1. A15 Ta3Sn, ε_biax = -2.4% in the (001) plane: HSE12s calculated bandgap energy 0.00 eV [experiment: unstrained Ta3Sn (A15, Pm-3n): band gap 0 eV (a metal, no gap)]
2. rhombohedral Li2CaPbBr6 (space group R3, rhombohedral): r2SCAN volume 29.0 A^3/atom
3. tetragonal MgScGa2 (space group P4/mmm, tetragonal): LDA E_form -0.52 eV/atom
4. double perovskite Ba2LuSbO6: r2SCAN a 8.374 Å, ρ 7.550 g/cm^3, avg. NN distance rNN 2.207 Å
5. monoclinic Ca6Se5 (space group C2/m, monoclinic): MACE-MPA-0+D3(BJ) (machine-learned potential) volume 27.0 A^3/atom
6. monoclinic Nb4Pt (space group C2/m, monoclinic): PBEsol (remark: without LO-TO splitting) top zone-centre optical mode 232 cm^-1
7. monoclinic BaSr3Li3AgAs4 (space group Cm, monoclinic): PBEsol volume 24.0 A^3/atom
8. monoclinic HgZn3TeSe3 (space group Pm, monoclinic): r2SCAN (remark: doubtful) hole conductivity effective mass (directional harmonic mean) 0.214 m0
9. L12 NbRu3: r2SCAN (remark: without LO-TO splitting) top zone-centre optical mode 201 cm^-1
10. monoclinic HfSe2IBr (space group C2, monoclinic): GW (G₀W₀@HSE06) calculated bandgap energy 2.68 eV
11. orthorhombic VCo2 (space group Immm, orthorhombic): PBEsol minimum optical phonon frequency ω_min at the Γ point (imaginary modes negative) 161.8 cm^-1
12. orthorhombic SrAg2Te2 (space group Fmmm, orthorhombic): optPBE-vdW volume 28.5 A^3/atom
13. orthorhombic SiO2 (silicon(IV) oxide) (space group Ibam, orthorhombic), -2.4% [100] uniaxial strain: rMGGAC calculated bandgap energy 6.99 eV [experiment: unstrained SiO2 (quartz, P3121): band gap 9.0 eV (approximate)]
14. cubic IrCoCuAl (space group F-43m, cubic): r2SCAN (remark: without LO-TO splitting) top zone-centre optical mode 327 cm^-1
15. Ni5Sn (space group C2/m): HSE06 DOS near EF (about ±0.2 eV) 0.588 states/eV per atom, GH 62.49 GPa, E_VRH 168.9 GPa, νH 0.352, longitudinal wave velocity of the polycrystalline aggregate 5.325 km/s, transverse acoustic velocity vT in polycrystalline form 2.547 km/s
16. orthorhombic Sr2GaGe (space group Amm2, orthorhombic): SCAN volume 29.7 A^3/atom
17. NaSr2LaSe4 (space group P2/m), -0.5% biaxial strain in the (001) plane: M06-SX calculated Eg^dir 2.465 eV
18. Y2AgSn (space group Fm-3m): r2SCAN DOS near EF (about ±0.2 eV) 0.858 states/eV per atom, Fermi velocity averaged over the Fermi surface 2.699 10⁵ m/s, intraband plasma frequency ωp (isotropic average) 3.042 eV, mean ρ0 × λ over crystal directions 21.08 10⁻¹⁶ Ω m²
19. Pt2AuHg3 (space group P4/mmm), at 3 GPa: r2SCAN minimum optical phonon frequency ω_min at the Γ point (imaginary modes negative) 26.14 cm^-1
20. rhombohedral CaHfSb2 (space group R3m, rhombohedral): HSE06 (remark: without LO-TO splitting) top zone-centre optical mode 191 cm^-1
21. trigonal Cd3PbSTe3 (space group P3m1, trigonal): r2SCAN hole conductivity effective mass (directional harmonic mean) 0.386 m0
22. tetragonal Ti2Ta2Ru (space group I4/mmm, tetragonal), in the unit cell of Ti2Mo2Ru: rev-vdW-DF2 DOS near EF (about ±0.2 eV) 1.056 states/eV per atom
23. trigonal ScGa2AlN4 (space group P3m1, trigonal), biaxially strained by -4.5% in the (0001) plane, cell otherwise fixed: PET-OMat-S (machine-learned potential) energy relative to the unstrained structure 67.86 meV per atom, average of the two in-plane principal stresses (tension taken as positive) -21.78 GPa
24. CaCu2Sn (space group R-3m), on the lattice of CaPd2Sn: r2SCAN+rVV10 (remark: doubtful) Fermi velocity averaged over the Fermi surface 8.342 10⁵ m/s